First-principles data

Within DFT-PBEsol, the band of the wag of NH2 bonded to Hf and Si (mixed with the twist of NH2 bonded to Hf and Si; the 2nd highest in wavenumber of 4 such; one mode per cell) at the reacting site after the step N-H* + HfBr4 → N-HfBr3* + HBr on β-Si3N4(0001) surface terminated with 6.0 NH2 and 6.0 NH per nm² (1.5 nm² cell) (remark: such values missed their lab check in r2SCAN+rVV10; the product may have lower forms) is found to have a harmonic frequency of 994 cm^-1.
Within rev-vdW-DF2, the band of the torsion of OH bonded to Si (one mode per cell) at the reacting site after the step O-Ru(C5H5)* + H2O → O-Ru(OH)* + CpH (earlier: RuCp2 binds at O-H and loses Cp as CpH) on SiO2(101) (α-cristobalite, 4.9 single silanols/nm²) (1.6 nm² cell) (remark: such values missed their lab check in r2SCAN+rVV10; the product may have lower forms) is found to have a harmonic frequency of 761 cm^-1.
The H_i–W_Hf center in HZO [Pc] (polar orthorhombic phase, Hf and Zr in alternate (001) planes, charge -1, C1 symmetry, local vibrational mode: the highest of 3, mainly a stretch of W-H) was studied in HSE06 at r2SCAN's lattice, where its harmonic vibrational frequency equals 1907 cm^-1.
Within DFT-r2SCAN, Ge on In's site next to Si on In's site in bixbyite In2O3 [Ia-3] (charge +2, C1 symmetry, further mode above the host's phonon bands: the only one, largest on an O with 1 Ge, 3 In and 2 O as neighbours) is found to have a harmonic vibrational frequency of 656 cm^-1.
Within DFT-PBEsol, the band of the umbrella of CH3 bonded to N (mixed with the antisymmetric deformation of CH3 bonded to Si and W; 2 modes per cell) at the reacting site after the step SiMe3(NMe2) → SiMe3* + NMe2* on bare W(110) (1.1 nm² cell) (remark: such values missed their lab check in r2SCAN+rVV10; the product may have lower forms) is found to have an ω_harm (intensity-weighted mean) of 1380 cm^-1.
The band of the O-H stretch of hydrogen-bonded OH bonded to Si (11 modes per cell) at the reacting site before the step O-H* + HfCl4 → O-HfCl3* + HCl on OH-functionalized 4H-SiC(0001) with one group per top-layer Si atom (1.0 nm² cell) was studied in DFT-PBEsol (remark: an idealized termination), where its ω_harm (intensity-weighted mean) equals 3457 cm^-1.
The band of the skeletal bend at CH bonded to two C and two Ta (mixed with the skeletal bend at Ta bonded to two C and 10 Ta; the higher in wavenumber of 2 such; one mode per cell) at the reacting site after the step RuCp2 → Ru(C5H5)* + C5H5* on clean Ta(110) (1.2 nm² cell) was studied in r2SCAN+rVV10 (remark: such values missed their lab check in r2SCAN+rVV10; the product may have lower forms), where its harmonic frequency equals 685 cm^-1 and its harmonic vibrational frequency upon H-to-D isotopic substitution equals 676 cm^-1.
Within HSE06 at r2SCAN's lattice, interstitial F next to interstitial H in CaF2 [Fm-3m] (charge 0, C3v symmetry, local vibrational mode: the highest of 4, mainly a stretch of F-H) (remark: rough, as the stretch pulls hard on its neighbours) is found to have a harmonic vibrational frequency of 2688 cm^-1.
C on O's site next to Sr on Hf's site in HfO2 [Pca21] (charge -1, at a 3-fold site of O, C1 symmetry, local vibrational mode: the 2nd highest of 2, an asymmetric Hf-C-Hf stretch) was studied in DFT-r2SCAN (remark: its lab check passed, but had no case like this; may lie within the host's longitudinal optical band), where its harmonic vibrational frequency equals 800 cm^-1.
Within DFT-PBEsol, the band of the skeletal bend at N bonded to two C and two Ru (mixed with the antisymmetric Ru-N stretch of N bonded to two C and two Ru; skeletal bend at Ru bonded to N and 9 Ru; the lower in wavenumber of 2 such; one mode per cell) at the reacting site before the step SiMe3* → SiMe2* + Me* (earlier: SiMe3(NMe2) dissociates at its bond to NMe2) on clean Ru(0001) (1.0 nm² cell) (remark: such values missed their lab check in r2SCAN+rVV10) is found to have a harmonic frequency of 401 cm^-1.
Within rev-vdW-DF2, the band of the umbrella of GeH3 bonded to Ge (one mode per cell) at the reacting site after the step Ge2H6(g) → Ge2H5* + H* (at the two atoms of one dimer (bare Si and bare Si)) on otherwise H-covered Si(001)-2×1 (2.4 nm² cell) (remark: the product may have lower forms) is found to have a harmonic frequency of 757 cm^-1.
The O_N–B_Ga center in alpha-gallium nitride (charge +1, Cs symmetry, local vibrational mode: the 3rd highest of 10, mostly of atoms other than the defect's B and O) was studied in DFT-r2SCAN, where its harmonic vibrational frequency equals 802 cm^-1.
Within rev-vdW-DF2, the band of the Ge-N stretch of N bonded to two C and Ge (the higher in wavenumber of 2 such; one mode per cell) at the reacting site after the step Hf(NEtMe)4 → Hf(NEtMe)3* + NEtMe* on Ge(100)-p(2×2) (clean, buckled dimers) (1.3 nm² cell) (remark: the product may have lower forms) is found to have a harmonic frequency of 539 cm^-1.
Ga on Zn's site next to N on O's site in wurtzite ZnO [P63mc] (charge 0, Cs symmetry, local vibrational mode: the 4th highest of 4, mostly of atoms other than the defect's N, in a phonon gap) was studied in DFT-r2SCAN (remark: its lab check passed, but had no case like this), where its harmonic vibrational frequency equals 285 cm^-1.
Within DFT-r2SCAN, the Si_La–N_O center in hexagonal lanthana [P-3m1] (charge 0, at a 4-fold site of O, C1 but nearly Cs symmetry, local vibrational mode: the 2nd highest of 5) (remark: its lab check passed, but had no case like this) is found to have a harmonic vibrational frequency of 788 cm^-1 and a harmonic frequency with the defect's ²⁸Si replaced by ³⁰Si of 776 cm^-1.
The band of the antisymmetric deformation of CH3 bonded to N (the lower in wavenumber of 2 such; one mode per cell) at the reacting site after the step SiMe3* → SiMe2* + Me* (earlier: SiMe3(NMe2) dissociates at its bond to NMe2) on clean Ir(111) (1.0 nm² cell) was studied in r2SCAN+rVV10 (remark: such values missed their lab check in r2SCAN+rVV10; the product may have lower forms), where its harmonic frequency equals 1381 cm^-1 and its harmonic vibrational frequency upon H-to-D isotopic substitution equals 990 cm^-1.
Within DFT-PBEsol, the band of the antisymmetric Si-O stretch of O bonded to C and Si (one mode per cell) at the reacting site after the step O-H* + SiPh(OMe)3 → O-SiPh(OMe)2* + MeOH on hydroxylated α-Al2O3(0001) with a bridging OH density of 15.3 nm⁻² (1.4 nm² cell) (remark: such values missed their lab check in r2SCAN+rVV10; the product may have lower forms) is found to have a harmonic frequency of 762 cm^-1.
The Y_Zr–P_Si center in zircon-type ZrSiO4 (charge 0, C2v symmetry, local vibrational mode: the only one) was studied in RPBE at r2SCAN's lattice (remark: its lab check passed, but had no case like this; may lie within the host's longitudinal optical band), where its harmonic vibrational frequency equals 1112 cm^-1.
The band of the scissor of SiH2 bonded to two Si (mixed with the antisymmetric deformation of SiH3 bonded to Si; one mode per cell) at the reacting site after the step Si2H6(g) → Si2H5* + H* (at the two atoms of one dimer (bare Si and bare Si)) on 2×1 reconstruction of clean Si0.5Ge0.5(001) (2.5 nm² cell) was studied in r2SCAN+rVV10 (remark: the product may have lower forms), where its harmonic frequency equals 907 cm^-1 and its harmonic vibrational frequency upon H-to-D isotopic substitution equals 655 cm^-1.
The point defect Al_Y in bixbyite yttria (charge +1, C1 but nearly C2 symmetry, local vibrational mode: the only one, mainly a stretch of O-Al) was studied in HSE06 at r2SCAN's lattice (remark: its lab check passed, but had no case like this; may lie within the host's longitudinal optical band), where its harmonic vibrational frequency equals 648 cm^-1.
The band of the rock of CH3 bonded to Si (the highest in wavenumber of 3 such; 3 modes per cell) at the reacting site after the step SiMe3Cl → SiMe3* + Cl* on bare TiN(100) surface (1.2 nm² cell) was studied in r2SCAN+rVV10 (remark: such values missed their lab check in r2SCAN+rVV10; the product may have lower forms), where its ω_harm (intensity-weighted mean) equals 844 cm^-1 and its harmonic vibrational frequency upon H-to-D isotopic substitution equals 747 cm^-1.
Within PBEsol at r2SCAN's lattice, the H_i–V_C center in carbon [Fd-3m] (charge -2, Cs symmetry, local vibrational mode: the 2nd highest of 2, a bend or wag of H across its bond to C) (remark: may depend on the cell's size and k-points) is found to have a harmonic vibrational frequency of 1399 cm^-1.
The point defect C_S in tungstenite (tungsten disulfide) [P6_3/mmc] (2H polytype, at the measured lattice, charge -2, C3v symmetry, local vibrational mode: the highest of 3, 2-fold degenerate) was studied in RPBE, where its harmonic vibrational frequency equals 632 cm^-1.
The H_i–B_In center in zinc-blende indium phosphide [F-43m] (charge +1, C3v symmetry, local vibrational mode: the 2nd highest of 10, 2-fold degenerate) was studied in RPBE at r2SCAN's lattice, where its ω_harm (64-site cell, 1 k-point) equals 663 cm^-1.
Within HSE06-D3(BJ), the band of the Al-O stretch of O bonded to Al and Hf (mixed with the Hf-O stretch of O bonded to Al and Hf; one mode per cell) at the reacting site after the step O-H* + HfCl4 → O-HfCl3* + HCl on AlN(10-10), with one OH on each top Al and one H on each top N (0.9 nm² cell) (remark: the product may have lower forms) is found to have a harmonic frequency of 938 cm^-1.
The band of the bend of SH bonded to three Zn (the lower in wavenumber of 2 such; one mode per cell) at the reacting site before the step S-H* + HfCl4 → S-HfCl3* + HCl on H2S-covered zinc-blende ZnS(110) (one molecule per topmost Zn, degree of dissociation into SH and H equal to 1/3) (1.2 nm² cell) was studied in DFT-PBEsol, where its harmonic frequency equals 548 cm^-1.
The band of the antisymmetric Si-C stretch of CH3 bonded to Si (mixed with the rock of CH3 bonded to Si; 2 modes per cell) at the reacting site after the step O-H* + SiMe3(NMe2) → O-SiMe3* + HNMe2 on amorphous InGaZnO4 surface model (OH coverage = 6.9 nm⁻²) (1.2 nm² cell) was studied in r2SCAN+rVV10 (remark: such values missed their lab check in r2SCAN+rVV10; one small patch, and a learned potential made the glass; the product may have lower forms), where its ω_harm (intensity-weighted mean) equals 680 cm^-1 and its harmonic vibrational frequency upon H-to-D isotopic substitution equals 549 cm^-1.
Within rev-vdW-DF2, the band of the Rh-F stretch of F bonded to Mo and Rh (mixed with the skeletal bend at Mo bonded to five F and three Rh; 2 modes per cell) at the reacting site after the step MoF6 → MoF5* + F* on clean Rh(111) (1.0 nm² cell) (remark: such values missed their lab check in r2SCAN+rVV10; the product may have lower forms) is found to have an ω_harm (intensity-weighted mean) of 305 cm^-1.
The band of the rock of CH3 bonded to N (the highest in wavenumber of 3 such; one mode per cell) at the reacting site after the step SiMe3(NMe2) → SiMe3* + NMe2* on clean Cu(111) (0.9 nm² cell) was studied in rev-vdW-DF2 (remark: such values missed their lab check in r2SCAN+rVV10; the product may have lower forms), where its harmonic frequency equals 1174 cm^-1.
Within RPBE at r2SCAN's lattice, the P_Ge–Hf_Ge center in alpha-quartz germania [P3_121] (charge +1, C1 symmetry, local vibrational mode: the 2nd highest of 9, mainly a stretch of O-P) (remark: its lab check passed, but had no case like this) is found to have a harmonic vibrational frequency of 1038 cm^-1.
Si on B's site next to interstitial H in cubic BAs [F-43m] (charge 0, C3v symmetry, local vibrational mode: the highest of 4, mainly a stretch of Si-H) was studied in DFT-r2SCAN, where its harmonic vibrational frequency equals 1911 cm^-1, its ω_harm (64-site cell, 1 k-point) equals 1911 cm^-1, its wavenumber ν̃ in the harmonic approximation for ²H on the defect's H site equals 1367 cm^-1 and its harmonic wavenumber for ²⁸Si → ³⁰Si substitution at a site 1.53 Å from the H atom of the defect equals 1910 cm^-1.